hexagonal AlNb2ZrC2 (space group P63/mmc) by r2SCAN -> intraband plasma energy at the r2SCAN level 3.78 eV, electrical resistivity of a square nanowire 8 nm wide at 300 K (r2SCAN) 26.0 μΩ-cm, phonon contribution to the resistivity at 77 K (Ziman formula, r2SCAN meta-GGA) 1.49 μΩ-cm, τ_Drude (300 K, r2SCAN) 18.2 fs, r2SCAN phonon-limited TCR at 300 K 0.477 % per K, ratio of the largest to the smallest principal resistivity calculated with r2SCAN 4.75
sarcopside Fe3P2O8 (space group P21/c) by r2SCAN+U -> compression modulus 98 GPa
rhombohedral Gd2H4S (space group R-3m) by r2SCAN+rVV10 -> compression modulus 90 GPa
tetragonal MgCu2SiS4 (space group I-42m) by r2SCAN -> ρ_calc 3.44 g/cm³, decomposition energy ΔE_d (compound minus competing phases) 3 meV/atom, cohesive energy (E_coh) 4.09 eV per atom; vs lab value: MgCu2SiS4 (orthorhombic, Pmn21): density = 3.392 g/cm³ (from X-ray cell)
CdZn4Se5 (space group I-4), temperature: 900, bands: hse06, carriers: electrons, doping: 19 by phonons at Γ and the response to a field (r2SCAN+rVV10) -> ε_static as supplied to AMSET 9.5, effective POP energy 29 meV
CdSnSbP (space group Cc) by HSEsol -> calculated bandgap 0.62 eV
Sc2TiO5 (space group Cmc21) by a fit to the RPA's screening (on r2SCAN's bands) -> inverse screening length 1.39 Å⁻¹
tetragonal BaO3 (space group P-421m) by r2SCAN -> ΔH_f -1.45 eV per atom
orthorhombic Mg5SrSi2 (space group Immm) by r2SCAN -> electrical resistivity of a square nanowire 8 nm wide at 300 K (r2SCAN, with any SOC correction) 73.2 μΩ-cm, r2SCAN Drude scattering time τ of electrons at 300 K, including any SOC correction 16.4 fs, electron-phonon resistivity at 77 K in the Ziman approximation 5.63 μΩ-cm, bare plasma frequency from the r2SCAN functional, after any correction for spin-orbit effects 2.51 eV, temperature coefficient of the phonon-limited resistivity at 300 K (r2SCAN, with any spin-orbit correction) 0.381 % per K, r2SCAN electrical resistivity anisotropy ratio (max/min, including any SOC correction) 1.50
Sn3Se4 (space group R-3m) by r2SCAN -> shear modulus G 11 GPa, Young's modulus of elasticity 29 GPa
orthorhombic GaAuSm (space group Pnma) by r2SCAN -> ρ_calc 10.79 g/cm³, decomposition energy ΔE_d (compound minus competing phases) 22 meV/atom, total density of states (TDOS) at E_F 0.48 per eV per atom
monoclinic Mo2Hf2C3 (space group C2/m) by r2SCAN -> compression modulus 223 GPa
RbAlS3 (space group Cc) by r2SCAN -> ρ_calc 2.48 g/cm³, decomposition energy ΔE_d (compound minus competing phases) 50 meV/atom, cohesive energy (E_coh) 3.82 eV per atom
nevskite (BiSe) by r2SCAN+rVV10 -> ρ_calc 7.96 g/cm³, decomposition energy ΔE_d (compound minus competing phases) 5 meV/atom, cohesive energy (E_coh) 2.98 eV per atom, total density of states (TDOS) at E_F 0.06 per eV per atom; vs lab value: density = 8.4 g/cm³ (hexagonal)
triclinic CrAg2F8 (space group P-1) by r2SCAN -> frequency of the most intense infrared-active mode 529 cm⁻¹, IR intensity of the strongest mode 1586 km/mol per formula unit, volume-normalised total infrared band strength 23.33 km/mol per Å³, strength of the most intense infrared absorption line normalised to the summed strength of all lines 43 %, maximum zone-center phonon frequency without the nonanalytic correction 702 cm⁻¹
orthorhombic MoW2Ti3B4 (space group Amm2) by Ziman's formula (on r2SCAN's electron-phonon coupling, with PBEsol's spin-orbit correction) -> phonon-limited TCR at 300 K 0.460 % per K
orthorhombic Cd2MgSe3 (space group Cmc21), temperature: 600, bands: hse06, carriers: electrons, doping: 19 by AMSET without the carriers' screening of phonons (r2SCAN's bands fitted to HSE06's, with spin-orbit coupling) -> Seebeck coefficient calculated with AMSET at 600 K and an electron concentration of 10¹⁹ cm⁻³ -171 μV K⁻¹, (S²σ)_max (n-type, T = 600 K, AMSET) 3.4 μW/(cm K²), AMSET power factor at 600 K and optimal electron doping along the most favourable axis 3.6 μW/(cm K²), best-to-worst-axis S²σ ratio at 600 K from AMSET, at the electron concentration that maximizes the best-axis S²σ 1.1, maximum figure of merit zT under electron doping at 600 K using an assumed lattice thermal conductivity 0.18
wurtzite-stannite ZnCu2GeS4 by r2SCAN -> largest principal value of the r2SCAN BTE lattice thermal conductivity tensor at 300 K 9.31 W/m·K
TiTaSbO6 (space group Cc) by r2SCANh -> calculated direct band gap 3.56 eV, calculated E_g^SOC 3.53 eV, ρ_calc 6.74 g/cm³, decomposition energy ΔE_d (compound minus competing phases) 9 meV/atom
anticotunnite Rb2S(111) surface by r2SCAN+rVV10 -> surface energy γ 0.37 J/m^2
Cu2SnSeS2 (space group Cc) by r2SCANh -> ΔH_f -0.44 eV per atom
rhombohedral InScS3 (space group R-3) by HSE06 -> calculated direct band gap 2.81 eV
orthorhombic SiTe (space group Cmc21) by r2SCAN+rVV10 (remark: without LO-TO splitting) -> ω_max(Γ) 508 cm⁻¹
trigonal Nb6Mg3O11 (space group P-3m1) by r2SCAN with independent particles and HSE06's gap, at long wavelengths -> long-wavelength birefringence in the independent-particle approximation 0.176, independent-particle refractive index in the long-wavelength limit 2.78
tetragonal Sn3Te(001) surface (space group P4/mmm) by r2SCAN+rVV10 -> surface energy γ 0.46 J/m^2
TaBO4 (space group I41/amd) by PBE0 -> total magnetic moment per atom 0.00 μ_B/atom
rhombohedral RhTe6Cl3 (space group R-3c) by HSE06+D3 -> calculated direct band gap 1.75 eV, ρ_calc 5.95 g/cm³, decomposition energy ΔE_d (compound minus competing phases) 1 meV/atom
cubic V3Sb (space group Pm-3m) by r2SCAN -> total magnetic moment per atom 0.00 μ_B/atom
monoclinic Sc2BaF8 (space group C2/m) by r2SCAN -> total magnetic moment per atom 0.00 μ_B/atom
orthorhombic Ti2Ba3O7 (space group Fmm2) by r2SCAN -> cell volume per atom 14.4 Å^3/atom
tetragonal ordered Zr0.5Ti0.5N (space group P4/mmm) by r2SCAN -> transparency bandwidth above the lowest plasmon energy 0.00 eV, width of the photon-energy interval showing hyperbolic behaviour 0.00 eV, chroma 48, L* 89, CIELAB a* -5, b* 48
tetragonal TaNaO3 (space group P4/mbm) by r2SCAN -> total magnetic moment per atom 0.00 μ_B/atom